Calculated properties

1. Ca<sub>2</sub>N (space group R-3m, rhombohedral): rVV10 lowest zone-center optical phonon frequency (negative if imaginary) 166.8 1/cm
2. Na<sub>2</sub>Ba<sub>2</sub>UO<sub>2</sub>S<sub>4</sub> (space group P-1, triclinic): PBEsol lowest zone-center optical phonon frequency (negative if imaginary) 62.66 1/cm, average ε<sub>∞</sub> 5.284, zero-frequency electronic refractive index (directional average) 2.299